Crystal & Symmetry & Theory & Result \\
\hline
Ca8Mg2Zn & C2/m & r2SCAN meta-GGA & elastic constant (C46) 2.1 GPa \\
Mn4Ga2CN & P-3m1, no. 164 & r2SCAN meta-GGA & elastic constant (C11) 236 GPa; elastic constant (C12) 60.8 GPa; elastic constant (C13) 64.8 GPa; elastic constant (C33) 248 GPa; elastic constant (C44) 95.9 GPa; elastic constant (C14) -8.2 GPa \\
Bi2FeO(SeO3)2Cl3 & P21/m, no. 11 & r2SCAN+U+rVV10 & elastic constant (C11) 67.9 GPa; elastic constant (C12) 25.3 GPa; elastic constant (C13) 35.5 GPa; elastic constant (C22) 149 GPa; elastic constant (C23) 33.6 GPa; elastic constant (C33) 59.0 GPa \\
LaFeSi2 & P21/m, no. 11 & r2SCAN meta-GGA & elastic constant (C11) 187 GPa; elastic constant (C12) 65.6 GPa; elastic constant (C13) 47.1 GPa; elastic constant (C22) 163 GPa; elastic constant (C23) 58.9 GPa; elastic constant (C33) 160 GPa \\
Hf3Ir2CuAl3 & P-62m, no. 189 & r2SCAN meta-GGA & elastic constant (C11) 279 GPa; elastic constant (C12) 105 GPa; elastic constant (C13) 141 GPa; elastic constant (C33) 201 GPa; elastic constant (C44) 117 GPa \\
C4H10AuO2PSe2 & Iba2, no. 45 & r2SCAN+rVV10 & elastic constant (C11) 28.4 GPa; elastic constant (C12) 8.1 GPa; elastic constant (C13) 7.8 GPa; elastic constant (C22) 16.8 GPa; elastic constant (C23) 9.4 GPa; elastic constant (C33) 22.1 GPa \\
SrIr2In9 & P6/mmm, no. 191 & r2SCAN meta-GGA & elastic constant (C11) 124 GPa; elastic constant (C12) 72.9 GPa; elastic constant (C13) 36.7 GPa; elastic constant (C33) 94.4 GPa; elastic constant (C44) 33.9 GPa \\
MnCuP & Pnma & r2SCAN meta-GGA & elastic constant (C11) 164 GPa; elastic constant (C12) 47.9 GPa; elastic constant (C13) 70.3 GPa; elastic constant (C22) 174 GPa; elastic constant (C23) 69.6 GPa; elastic constant (C33) 208 GPa \\
low-temperature 2H-BaMnO3 & - & r2SCAN+U & elastic constant (C11) 154 GPa; elastic constant (C12) 57.9 GPa; elastic constant (C13) 12.9 GPa; elastic constant (C33) 200 GPa; elastic constant (C44) 13.4 GPa \\
Na2SnSe3 & P21/c & r2SCAN+rVV10 & elastic constant (C46) 1.4 GPa \\
Mn2RuIr9 & P4/mmm, no. 123 & r2SCAN meta-GGA & elastic constant (C11) 516 GPa; elastic constant (C12) 218 GPa; elastic constant (C13) 209 GPa; elastic constant (C33) 495 GPa; elastic constant (C44) 230 GPa; elastic constant (C66) 254 GPa \\
Ba6PN2F3 & C2/m, no. 12 & r2SCAN+rVV10 & elastic constant (C46) 9.5 GPa \\
La2Au3InAl4 & P-4m2, no. 115 & r2SCAN meta-GGA & elastic constant (C11) 165 GPa; elastic constant (C12) 43.5 GPa; elastic constant (C13) 75.3 GPa; elastic constant (C33) 143 GPa; elastic constant (C44) 55.0 GPa; elastic constant (C66) 39.3 GPa \\
Co2RhS4 & Imma, no. 74 & r2SCAN meta-GGA & elastic constant (C11) 189 GPa; elastic constant (C12) 63.7 GPa; elastic constant (C13) 67.4 GPa; elastic constant (C22) 178 GPa; elastic constant (C23) 73.4 GPa; elastic constant (C33) 178 GPa \\
Ba2Sr5 & C2/m, no. 12 & r2SCAN meta-GGA & elastic constant (C44) 11.3 GPa; elastic constant (C55) 7.9 GPa; elastic constant (C66) 11.7 GPa; elastic constant (C15) 4.6 GPa; elastic constant (C25) 0.0 GPa; elastic constant (C35) -4.5 GPa \\
AgV2F12 & P-1, no. 2 & r2SCAN+rVV10 & elastic constant (C24) 3.7 GPa; elastic constant (C25) -2.0 GPa; elastic constant (C26) 5.0 GPa; elastic constant (C34) 3.0 GPa; elastic constant (C35) -0.3 GPa; elastic constant (C36) -4.2 GPa \\
HfNi2Si3 & I4/mmm, no. 139 & r2SCAN meta-GGA & elastic constant (C11) 299 GPa; elastic constant (C12) 85.1 GPa; elastic constant (C13) 124 GPa; elastic constant (C33) 355 GPa; elastic constant (C44) 118 GPa; elastic constant (C66) 82.0 GPa \\
LaMgAuTe3 & P21/m, no. 11 & r2SCAN+rVV10 & elastic constant (C46) -1.5 GPa \\
Sr2NiCuGe4 & Amm2, no. 38 & r2SCAN meta-GGA & elastic constant (C44) 43.0 GPa; elastic constant (C55) 58.5 GPa; elastic constant (C66) 41.1 GPa \\
SnV3O9 & Cc, no. 9 & r2SCAN+U & elastic constant (C44) 16.0 GPa; elastic constant (C55) 36.7 GPa; elastic constant (C66) 35.5 GPa; elastic constant (C15) -8.0 GPa; elastic constant (C25) 5.6 GPa; elastic constant (C35) 9.5 GPa \\
C16H14CdN4O2Se2 & P21/c, no. 14 & r2SCAN+rVV10 & elastic constant (C11) 31.9 GPa; elastic constant (C12) 7.2 GPa; elastic constant (C13) 14.1 GPa; elastic constant (C22) 11.7 GPa; elastic constant (C23) 8.0 GPa; elastic constant (C33) 15.1 GPa \\
BaCaNi4Si2 & P-6m2 & r2SCAN meta-GGA & elastic constant (C11) 191 GPa; elastic constant (C12) 73.0 GPa; elastic constant (C13) 34.3 GPa; elastic constant (C33) 125 GPa; elastic constant (C44) 13.9 GPa \\
GeO2 & C2/c, no. 15 & r2SCAN meta-GGA & elastic constant (C44) 28.1 GPa; elastic constant (C55) 32.5 GPa; elastic constant (C66) 16.1 GPa; elastic constant (C15) 33.4 GPa; elastic constant (C25) 16.1 GPa; elastic constant (C35) 8.3 GPa \\
Mg2(BO3)F & Pnma, no. 62 & r2SCAN meta-GGA & elastic constant (C44) 36.5 GPa; elastic constant (C55) 82.0 GPa; elastic constant (C66) 42.6 GPa \\
C10H22MgO2 & C2/c, no. 15 & r2SCAN+rVV10 & elastic constant (C11) 20.5 GPa; elastic constant (C12) 8.6 GPa; elastic constant (C13) 8.9 GPa; elastic constant (C22) 15.7 GPa; elastic constant (C23) 11.3 GPa; elastic constant (C33) 28.7 GPa \\
NiSnOS & P-1, no. 2 & r2SCAN meta-GGA & elastic constant (C44) 22.8 GPa; elastic constant (C55) 39.5 GPa; elastic constant (C66) 34.6 GPa; elastic constant (C14) -12.1 GPa; elastic constant (C15) -8.1 GPa; elastic constant (C16) -1.3 GPa \\
Pd5Au4Zn & P4/mmm, no. 123 & r2SCAN meta-GGA & elastic constant (C11) 198 GPa; elastic constant (C12) 134 GPa; elastic constant (C13) 162 GPa; elastic constant (C33) 189 GPa; elastic constant (C44) 76.9 GPa; elastic constant (C66) 45.8 GPa \\
ThSbTe & P4/nmm, no. 129 & r2SCAN+rVV10 & elastic constant (C11) 109 GPa; elastic constant (C12) 66.8 GPa; elastic constant (C13) 51.0 GPa; elastic constant (C33) 128 GPa; elastic constant (C44) 37.7 GPa; elastic constant (C66) 52.8 GPa \\
Na2C2O4N8·3H2O & C2 & r2SCAN meta-GGA & elastic constant (C11) 49.3 GPa; elastic constant (C12) 22.2 GPa; elastic constant (C13) 18.4 GPa; elastic constant (C22) 65.1 GPa; elastic constant (C23) 12.5 GPa; elastic constant (C33) 24.8 GPa \\
BaAgF4 & Cmcm, no. 63 & r2SCAN meta-GGA & elastic constant (C11) 104 GPa; elastic constant (C12) 17.8 GPa; elastic constant (C13) 51.5 GPa; elastic constant (C22) 31.9 GPa; elastic constant (C23) 29.6 GPa; elastic constant (C33) 76.6 GPa \\
MgZrPt2 & Fm-3m, no. 225 & r2SCAN meta-GGA & elastic constant (C11) 193 GPa; elastic constant (C12) 147 GPa; elastic constant (C44) 58.3 GPa \\
Bi3IrO7 & P-1 & r2SCAN meta-GGA & elastic constant (C11) 173 GPa; elastic constant (C12) 43.3 GPa; elastic constant (C13) 64.2 GPa; elastic constant (C22) 134 GPa; elastic constant (C23) 56.9 GPa; elastic constant (C33) 228 GPa \\